Calculated properties

DD-PBE0 on HSE06 geometries predicts that the Ge–vacancy complex (Ge$_{Al}$–V$_{Al}$) in sapphire (aluminum oxide) (charge -1, spin 1/2, about C1 symmetry, nucleus: Al with 6 O at 1.91 to 1.93 Å, part of the defect, 3.75 Å from the atom with the most spin) has a ²⁷Al C$_{Q}$ of 3.73 MHz and a Voronoi spin population of the atom of 0.000 electrons.
PBEsol on HSE06 geometries gives an As-on-N substitution (As$_{N}$) in wurtzite aluminum nitride (charge +3, spin 1/2, about C1 symmetry, nucleus: Al with 4 N at 1.86 to 1.91 Å, 4.97 Å from the atom with the most spin) (remark: the sign means little, as η is near 1) a ²⁷Al C$_{Q}$ of -3.70 MHz.